First-principles data

Crystal; Space group; Theory; Theoretical band-gap energy [eV]
KCsCl2F2; I4mm, No. 107; HSE; 4.54